[r²SCAN] monoclinic TaV2Si (Cm, monoclinic): volume per atom = 14.2 Å³/atom
[r²SCAN] orthorhombic NaV2O5F (I2_12_12_1, orthorhombic): formation energy from the elements = -2.42 eV/atom
[r2SCAN+rVV10] trigonal BaCd2MnTe4 (P3_121, trigonal): volume per atom = 35.3 Å³/atom
[r2SCAN+rVV10] orthorhombic GdNiZnGa3 (Pmma, orthorhombic): formation energy from the elements = -0.52 eV/atom
[r²SCAN] tetragonal Sc2In3 (P4/m, tetragonal) (remark: the magnetic order is undecided): net spin moment = 0.07 μB per atom
[HSE06] CsCuF4 (I4/mcm): site magnetic moment (max.) = 1.27 μB, saturation magnetic polarisation Js = 0.00 T
[r²SCAN] monoclinic Ba2AsO (C2/m, monoclinic): formation energy from the elements = -1.88 eV/atom
[optB88-vdW] tetragonal BeIn2Te4 (I-4, tetragonal): ρ = 5.49 g/cm³
[r2SCAN+rVV10] monoclinic Cs2NiSe4 (C2/m, monoclinic): first-step gravimetric O2 capacity = 1.2 %
[r²SCAN] LiMnTe2 (I-42d): ρ = 4.32 g/cm³, E_hull (compound itself excluded from the hull) = 134 meV/atom, energy of cohesion = 2.95 eV/atom, DOS at the Fermi level = 0.40 per eV per atom
[r2SCAN+D4] Si2NH7 (P21): volume per atom = 11.6 Å³/atom
[r2SCAN+rVV10] orthorhombic Au2O3 (digold trioxide) (Fdd2, orthorhombic): ρ = 11.32 g/cm³, E_hull (compound itself excluded from the hull) = -64 meV/atom, energy of cohesion = 3.41 eV/atom; vs experiment: density = 11.33 g/cm³